transition-state theory on rev-vdW-DF2//r²SCAN+rVV10 run on pristine TiN(100), reaction Ru(cymene)(chd) → Ru(cymene)* + chd* (Ru(cymene)(chd) = (1,3-cyclohexadiene)(p-cymene)ruthenium) at a full inhibitor layer of bis(dimethylamino)dimethylsilane (bound by SiMe2(NMe2)2 → SiC4H12N* + C2H6N*; 1.1 per nm²), less one molecule per cell,, 1.78 nm² supercell, gas pressure 10 Pa (remark: not checked against measurements; with estimated vibrations) finished: log10 of the net rate per site in s⁻¹, ignoring competing reactions (150 °C) = -4.5, log10 of the net rate per site in s⁻¹, ignoring competing reactions (250 °C) = -4.1, log10 of the net rate per site in s⁻¹, ignoring competing reactions (350 °C) = -3.8
transition-state theory on rev-vdW-DF2//r²SCAN+rVV10 run on amorphous HfO2 with 6.7 OH per nm², reaction [C3H4F3S]* + Hf(NMe2)4 → NMe2* + [C3H4F3S]Hf(NMe2)3 (Hf(NMe2)4 = tetrakis(dimethylamido)hafnium) at a full inhibitor layer of CF3C2H4SH (bound by CF3C2H4SH + OH* → C3H4SF3* + H2O; 3.3 per nm²), 1.19 nm² cell, gas at 10 Pa (remark: not checked against measurements; from a constrained structure, not a true saddle; one patch of a glass that a learned potential made; with estimated vibrations) finished: log10 of the net rate per site in s⁻¹, ignoring competing reactions (150 °C) = -23.7, log10 of the net rate per site in s⁻¹, ignoring competing reactions (250 °C) = -20.7, log10 of the net rate per site in s⁻¹, ignoring competing reactions (350 °C) = -18.7
transition-state theory on HSE06-D3(BJ)//r²SCAN+rVV10 run on hydroxylated rutile SnO2 (110) slab with 4.7 terminal OH/nm² and 4.7 bridging OH/nm², reaction O-H* + MoO2Cl2 → O-MoOCl2(OH)*, 1.29 nm² supercell, gas pressure 10 Pa (remark: r2SCAN+rVV10 missed its lab check on sticking probabilities; a lower path may exist; other bonds change too; sensitive to the slab's thickness; the product can fall back, so it assumes a further step that takes 1 s; the product is barely a minimum; with estimated vibrations) finished: log10 of the net rate per site in s⁻¹, ignoring competing reactions (150 °C) = -1.2, log10 of the net rate per site in s⁻¹, ignoring competing reactions (250 °C) = -3.5, log10 of the net rate per site in s⁻¹, ignoring competing reactions (350 °C) = -5.1, log10 of the net rate per site in s⁻¹, ignoring competing reactions (450 °C) = -6.2
transition-state theory on r²SCAN+rVV10 run on bare (001) face of TiSi2 in the C54 structure (Strukturbericht notation), reaction Hf(NMe2)4 → C8H23HfN4* + H* (by C-H scission; Hf(NMe2)4 = tetrakis(dimethylamido)hafnium) at a full inhibitor layer of pyridine (bound by pyridine → C5H4N* + H*; 3.8 per nm²), 1.57 nm² supercell, gas pressure 10 Pa (remark: not checked against measurements; assumes that the H is carried off; the slab has a lower form; with estimated vibrations) finished: log10 of the net rate per site in s⁻¹, ignoring competing reactions (150 °C) = -27.6, log10 of the net rate per site in s⁻¹, ignoring competing reactions (250 °C) = -23.7, log10 of the net rate per site in s⁻¹, ignoring competing reactions (350 °C) = -21.0
transition-state theory on rev-vdW-DF2//r²SCAN+rVV10 run on clean Mo(110) surface, reaction ZnEt2 → C4H9Zn* + H* (by C-H scission; ZnEt2 = diethylzinc) at a full inhibitor layer of butanethiol (bound by BuSH → C4H9S* + ½ H2; 5.9 per nm²), less one molecule per cell,, 1.54 nm² supercell, gas pressure 10 Pa (remark: not checked against measurements; from a constrained structure, not a true saddle; other bonds change too; the top may be a constrained point on the way into the layer; with estimated vibrations) finished: log10 of the net rate per site in s⁻¹, ignoring competing reactions (150 °C) = -1.7, log10 of the net rate per site in s⁻¹, ignoring competing reactions (250 °C) = -1.5, log10 of the net rate per site in s⁻¹, ignoring competing reactions (350 °C) = -1.4
transition-state theory on r²SCAN+rVV10 run on amorphous SiO2 with 4.1 OH/nm², reaction O-H* + Ru(EtCp)2 → O-Ru(EtCp)* + EtCpH (Ru(EtCp)2 = bis(ethylcyclopentadienyl)ruthenium) at a full inhibitor layer of benzotriazole (bound by benzotriazole + OH* → C6H4N3* + H2O; 2.1 per nm²), less one molecule per cell,, 1.45 nm² supercell, gas pressure 10 Pa (remark: not checked against measurements; one patch of a glass that a learned potential made; the reference layer relaxed to a lower form; the slab has a lower form; with estimated vibrations) finished: log10 of the net rate per site in s⁻¹, ignoring competing reactions (150 °C) = -14.0, log10 of the net rate per site in s⁻¹, ignoring competing reactions (250 °C) = -10.5, log10 of the net rate per site in s⁻¹, ignoring competing reactions (350 °C) = -8.2
transition-state theory on ωB97M-V//r²SCAN+rVV10 run on amorphous Al2O3 with 7.2 OH/nm², reaction Mo(CO)6 → Mo(CO)5* + CO at a full inhibitor layer of octylphosphonic acid (bound by OctPO3H2 → OctPO3H2*; 4.5 per nm²), less one molecule per cell,, 1.11 nm² supercell, gas pressure 10 Pa (remark: not checked against measurements; a higher saddle may lie on the way; an unconfirmed saddle; one patch of a glass that a learned potential made; the reference layer relaxed to a lower form; the separated products may be too high; the slab has a lower form; with estimated vibrations) finished: log10 of the net rate per site in s⁻¹, ignoring competing reactions (150 °C) = -19.1, log10 of the net rate per site in s⁻¹, ignoring competing reactions (250 °C) = -15.6, log10 of the net rate per site in s⁻¹, ignoring competing reactions (350 °C) = -13.1
transition-state theory on optB88-vdW//r²SCAN+rVV10 run on amorphous MoO3 with 4.1 OH per nm² (a model of molybdenum's native oxide), reaction Ru(PhEt)(Et-chd) → Ru(PhEt)* + Et-chd (Ru(PhEt)(Et-chd) = (1-ethyl-1,4-cyclohexadiene)(ethylbenzene)ruthenium), 1.46 nm² cell, gas at 10 Pa (remark: r2SCAN+rVV10 missed its lab check on sticking probabilities; a lower path may exist; an upper limit; from a constrained structure, not a true saddle; its electronic state is in doubt; one patch of a glass that a learned potential made; with estimated vibrations) finished: log10 of the net rate per site in s⁻¹, ignoring competing reactions (150 °C) = 0.8, log10 of the net rate per site in s⁻¹, ignoring competing reactions (250 °C) = 3.1, log10 of the net rate per site in s⁻¹, ignoring competing reactions (350 °C) = 4.0, log10 of the net rate per site in s⁻¹, ignoring competing reactions (450 °C) = 4.0
transition-state theory on rev-vdW-DF2//r²SCAN+rVV10 run on a-Si3N4 with an areal density of 4.3 per nm² for NH2 and 4.3 per nm² for NH, reaction [C8H18O3P]* + Ru(tmm)(CO)3 → [C8H18O3P]Ru(tmm)(CO)2* + CO (Ru(tmm)(CO)3 = tricarbonyl(trimethylenemethane)ruthenium) at a full inhibitor layer of octylphosphonic acid (bound by OctPO3H2 + NH2* → PC8H18O3* + NH3; 4.3 per nm²), less one molecule per cell,, 1.16 nm² supercell, gas pressure 10 Pa (remark: not checked against measurements; a lower path may exist; a structure isn't fully relaxed; energies may be too low, as the slab itself rearranged; from a constrained structure, not a true saddle; its edge-sharing tetrahedra may be unusually reactive; one patch of a glass that a learned potential made; the final products' energy is unknown; the reference layer relaxed to a lower form; the slab has a lower form; with estimated vibrations) finished: log10 of the net rate per site in s⁻¹, ignoring competing reactions (150 °C) = -56.8, log10 of the net rate per site in s⁻¹, ignoring competing reactions (250 °C) = -46.0, log10 of the net rate per site in s⁻¹, ignoring competing reactions (350 °C) = -38.6
transition-state theory on rev-vdW-DF2//r²SCAN+rVV10 run on wurtzite CoO(0001) with 5.7 bridging OH per nm² (a model of native cobalt oxide), reaction HfCp(NMe2)3 → Hf(C5H5)(NMe2)2* + NMe2* (HfCp(NMe2)3 = (cyclopentadienyl)tris(dimethylamido)hafnium), 1.40 nm² supercell, gas pressure 10 Pa (remark: this method missed its lab check on sticking probabilities; a lower path may exist; includes a rearrangement of the surface; the product can fall back, so it assumes a further step that takes 1 s; this method nearly closes the oxide's gap; with estimated vibrations) finished: log10 of the net rate per site in s⁻¹, ignoring competing reactions (150 °C) = -0.4, log10 of the net rate per site in s⁻¹, ignoring competing reactions (250 °C) = -4.1, log10 of the net rate per site in s⁻¹, ignoring competing reactions (350 °C) = -6.6, log10 of the net rate per site in s⁻¹, ignoring competing reactions (450 °C) = -8.3
transition-state theory on r²SCAN+rVV10 run on Ru(0001) surface covered by a quarter monolayer of oxygen on hcp sites in a (2×2) pattern, reaction HfCp(NMe2)3 → C11H22HfN3* + H* (by C-H scission, on the surface's metal atoms; HfCp(NMe2)3 = (cyclopentadienyl)tris(dimethylamido)hafnium), 1.01 nm² supercell, gas pressure 10 Pa (remark: this method missed its lab check on sticking probabilities; assumes that the H is carried off; crowded by its periodic images; the adsorbed molecule has a nearly broken bond; with estimated vibrations) finished: log10 of the net rate per site in s⁻¹, ignoring competing reactions (150 °C) = 4.1, log10 of the net rate per site in s⁻¹, ignoring competing reactions (250 °C) = 4.1, log10 of the net rate per site in s⁻¹, ignoring competing reactions (350 °C) = 4.0, log10 of the net rate per site in s⁻¹, ignoring competing reactions (450 °C) = 4.0
transition-state theory on rev-vdW-DF2//r²SCAN+rVV10 run on (0001) face of 4H-SiC with a single hydrogen atom on every outermost silicon, reaction Ru(tmm)(CO)3 → Ru(tmm)(CO)2* + CO (Ru(tmm)(CO)3 = tricarbonyl(trimethylenemethane)ruthenium), 0.98 nm² supercell, gas pressure 10 Pa (remark: this method missed its lab check on sticking probabilities; on the hexagonally stacked one of this polytype's two terraces) finished: log10 of the net rate per site in s⁻¹, ignoring competing reactions (150 °C) = -18.4, log10 of the net rate per site in s⁻¹, ignoring competing reactions (250 °C) = -14.7, log10 of the net rate per site in s⁻¹, ignoring competing reactions (350 °C) = -12.1, log10 of the net rate per site in s⁻¹, ignoring competing reactions (450 °C) = -10.2
transition-state theory on rev-vdW-DF2//r²SCAN+rVV10 run on Si(100)-(2×1) surface with one NH2 and one H per dimer and all NH2 groups aligned on one side of the row, reaction Si-H* + MoOCl4 → Si-(MoOCl4·H)*, 1.18 nm² supercell, gas pressure 10 Pa (remark: this method missed its lab check on sticking probabilities; an electron probably moves on adsorption; the product can fall back, so it assumes a further step that takes 1 s; with estimated vibrations) finished: log10 of the net rate per site in s⁻¹, ignoring competing reactions (150 °C) = -7.6, log10 of the net rate per site in s⁻¹, ignoring competing reactions (250 °C) = -7.8, log10 of the net rate per site in s⁻¹, ignoring competing reactions (350 °C) = -8.9, log10 of the net rate per site in s⁻¹, ignoring competing reactions (450 °C) = -9.7
transition-state theory on r²SCAN+rVV10 run on Cu(100)(c(2×2))-Cl with Cl at θ = 0.5 in hollow sites of fourfold coordination, reaction Cl* + MoO2Cl2 → MoO2Cl3* (bound by one of its O in the place of that Cl), 1.01 nm² supercell, gas pressure 10 Pa (remark: this method missed its lab check on sticking probabilities; a higher saddle may lie on the way; the product can fall back, so it assumes a further step that takes 1 s; the product is barely a minimum; the saddle may be that of another motion; with estimated vibrations) finished: log10 of the net rate per site in s⁻¹, ignoring competing reactions (150 °C) = -17.8, log10 of the net rate per site in s⁻¹, ignoring competing reactions (250 °C) = -16.8, log10 of the net rate per site in s⁻¹, ignoring competing reactions (350 °C) = -16.1, log10 of the net rate per site in s⁻¹, ignoring competing reactions (450 °C) = -15.5
transition-state theory on r²SCAN+rVV10 run on Cu2O(100) with 5.6 bridging OH per nm² (a model of copper's native oxide), carrying the product of Mo(cht)(CO)3 → Mo(cht)(CO)2* + CO, reaction Mo(cht)(CO)2* + H2 → Mo(cht)(CO)(H2)* + CO, 1.43 nm² cell, gas at 10 Pa (remark: not checked against measurements; an unconfirmed saddle; the adsorbed and transition states count from slightly different forms of the surface; with estimated vibrations) finished: log10 of the net rate per site in s⁻¹, ignoring competing reactions (150 °C) = -11.3, log10 of the net rate per site in s⁻¹, ignoring competing reactions (250 °C) = -8.1, log10 of the net rate per site in s⁻¹, ignoring competing reactions (350 °C) = -5.9, log10 of the net rate per site in s⁻¹, ignoring competing reactions (450 °C) = -4.4
transition-state theory on r²SCAN+rVV10 run on amorphous WO3 with 4.1 OH per nm² (a model of tungsten's native oxide), reaction O-H* + Si(nPr)(OMe)3 → O-Si(nPr)(OMe)2* + MeOH (Si(nPr)(OMe)3 = trimethoxy(propyl)silane), 1.46 nm² cell, gas at 10 Pa (remark: this method missed its lab check on sticking probabilities; a higher saddle may lie on the way; an approximate top, which may be no true saddle; one patch of a glass that a learned potential made; with estimated vibrations) finished: log10 of the net rate per site in s⁻¹, ignoring competing reactions (150 °C) = 0.5, log10 of the net rate per site in s⁻¹, ignoring competing reactions (250 °C) = -0.5, log10 of the net rate per site in s⁻¹, ignoring competing reactions (350 °C) = -1.1, log10 of the net rate per site in s⁻¹, ignoring competing reactions (450 °C) = -1.6
transition-state theory on optB88-vdW//r²SCAN+rVV10 run on monoclinic ZrO2(-111), hydroxylated (4.5 bridging OH per nm²), reaction O-H* + Mo(cht)(CO)3 → O-Mo(CO)3(cht·H)* (Mo(cht)(CO)3 = tricarbonyl(cycloheptatriene)molybdenum), 1.33 nm² supercell, gas pressure 10 Pa (remark: r2SCAN+rVV10 missed its lab check on sticking probabilities; a lower, reacted state exists; includes a rearrangement of the surface; the product can fall back, so it assumes a further step that takes 1 s) finished: log10 of the net rate per site in s⁻¹, ignoring competing reactions (150 °C) = -6.0, log10 of the net rate per site in s⁻¹, ignoring competing reactions (250 °C) = -7.7, log10 of the net rate per site in s⁻¹, ignoring competing reactions (350 °C) = -8.8, log10 of the net rate per site in s⁻¹, ignoring competing reactions (450 °C) = -9.6
transition-state theory on r²SCAN+rVV10 run on clean (010) surface of orthorhombic NiSi (Pnma, b < a and b < c), reaction [C4H9S]* + Ru(tmm)(CO)3 → [C4H9S]Ru(tmm)(CO)2* + CO (Ru(tmm)(CO)3 = tricarbonyl(trimethylenemethane)ruthenium) at a full inhibitor layer of butanethiol (bound by BuSH → C4H9S* + H*; 4.4 per nm²), less one molecule per cell,, 1.13 nm² supercell, gas pressure 10 Pa (remark: not checked against measurements; a spectator ligand has slipped on or left its metal; from a constrained structure, not a true saddle; other bonds change too; the product can fall back, so it assumes a further step that takes 1 s; the products lie above the transition state; the reference layer relaxed to a lower form; the slab has a lower form; with estimated vibrations) finished: log10 of the net rate per site in s⁻¹, ignoring competing reactions (150 °C) = -28.8, log10 of the net rate per site in s⁻¹, ignoring competing reactions (250 °C) = -24.9, log10 of the net rate per site in s⁻¹, ignoring competing reactions (350 °C) = -22.3
transition-state theory on r²SCAN+rVV10 run on clean W(110) surface, reaction Zr(NMe2)4 → C8H23N4Zr* + H* (by C-H scission; Zr(NMe2)4 = tetrakis(dimethylamido)zirconium) at a full inhibitor layer of aniline (bound by aniline → C6H6N* + ½ H2; 2.7 per nm²), 1.48 nm² supercell, gas pressure 10 Pa (remark: not checked against measurements; a product has no bond to the surface, and might desorb; an unconfirmed saddle; assumes that the H is carried off; with estimated vibrations) finished: log10 of the net rate per site in s⁻¹, ignoring competing reactions (150 °C) = -7.0, log10 of the net rate per site in s⁻¹, ignoring competing reactions (250 °C) = -7.0, log10 of the net rate per site in s⁻¹, ignoring competing reactions (350 °C) = -7.0
transition-state theory on r²SCAN+rVV10 run on model Ru native oxide: disordered RuO2 overlayer on Ru(0001), 3.8 OH per nm², reaction C4H9S* + H2 → BuSH + H* at a full inhibitor layer of butanethiol (bound by BuSH + OH* → C4H9S* + H2O; 3.8 per nm²), 1.57 nm² supercell, gas pressure 10 Pa (remark: this method missed its lab check on layers' densities and losses; a structure isn't fully relaxed; its electronic state is in doubt; one patch of a glass that a learned potential made; other bonds change too; the loss may only thin the layer) finished: log10 of the net rate per site in s⁻¹, ignoring competing reactions (150 °C) = -11.2, log10 of the net rate per site in s⁻¹, ignoring competing reactions (250 °C) = -7.4, log10 of the net rate per site in s⁻¹, ignoring competing reactions (350 °C) = -4.9, log10 of the net rate per site in s⁻¹, ignoring competing reactions (450 °C) = -3.5
transition-state theory on r²SCAN+rVV10 run on amorphous Ta2O5 with 4.7 OH/nm², reaction O-H* + Mo(MeCp)(CO)2(NO) → O-Mo(CO)2(NO)* + MeCpH (Mo(MeCp)(CO)2(NO) = dicarbonyl(methylcyclopentadienyl)(nitrosyl)molybdenum), 1.27 nm² supercell, gas pressure 10 Pa (remark: this method missed its lab check on sticking probabilities; an upper limit; one patch of a glass that a learned potential made; the slab has a lower form) finished: log10 of the net rate per site in s⁻¹, ignoring competing reactions (150 °C) = -0.9, log10 of the net rate per site in s⁻¹, ignoring competing reactions (250 °C) = -1.0, log10 of the net rate per site in s⁻¹, ignoring competing reactions (350 °C) = -1.1, log10 of the net rate per site in s⁻¹, ignoring competing reactions (450 °C) = -1.2
transition-state theory on optB88-vdW//r²SCAN+rVV10 run on bare WC(0001) with W termination, reaction HfCp(NMe2)3 → Hf(C5H5)(NMe2)2* + NMe2* (HfCp(NMe2)3 = (cyclopentadienyl)tris(dimethylamido)hafnium), 0.88 nm² supercell, gas pressure 10 Pa (remark: r2SCAN+rVV10 missed its lab check on sticking probabilities; crowded by its periodic images; the product can fall back, so it assumes a further step that takes 1 s; with estimated vibrations) finished: log10 of the net rate per site in s⁻¹, ignoring competing reactions (150 °C) = -9.4, log10 of the net rate per site in s⁻¹, ignoring competing reactions (250 °C) = -7.7, log10 of the net rate per site in s⁻¹, ignoring competing reactions (350 °C) = -6.6, log10 of the net rate per site in s⁻¹, ignoring competing reactions (450 °C) = -5.8
transition-state theory on r²SCAN+rVV10 run on bare Si0.5Ge0.5(100) slab whose surface dimers are buckled with p(2×2) periodicity, reaction Si3H8 → Si2H5* + SiH3*, 1.22 nm² supercell, gas pressure 10 Pa (remark: this method missed its lab check on sticking probabilities; a lower path may exist; one random arrangement of the alloy; with estimated vibrations) finished: log10 of the net rate per site in s⁻¹, ignoring competing reactions (150 °C) = 1.6, log10 of the net rate per site in s⁻¹, ignoring competing reactions (250 °C) = 1.1, log10 of the net rate per site in s⁻¹, ignoring competing reactions (350 °C) = 0.7, log10 of the net rate per site in s⁻¹, ignoring competing reactions (450 °C) = 0.5
transition-state theory on rev-vdW-DF2//r²SCAN+rVV10 run on clean c-TaN(100), distorted, reaction Ta(NMe2)5 → Ta(NMe2)4* + NMe2* (Ta(NMe2)5 = pentakis(dimethylamido)tantalum) at a full inhibitor layer of bis(dimethylamino)dimethylsilane (bound by SiMe2(NMe2)2 → SiC4H12N* + C2H6N*; 1.3 per nm²), less one molecule per cell,, 1.54 nm² supercell, gas pressure 10 Pa (remark: not checked against measurements; from a constrained structure, not a true saddle; its electronic state is in doubt; the ideal slab's distortion is peculiar to this cell; the product can fall back, so it assumes a further step that takes 1 s; with estimated vibrations) finished: log10 of the net rate per site in s⁻¹, ignoring competing reactions (150 °C) = -1.1, log10 of the net rate per site in s⁻¹, ignoring competing reactions (250 °C) = -4.2, log10 of the net rate per site in s⁻¹, ignoring competing reactions (350 °C) = -6.3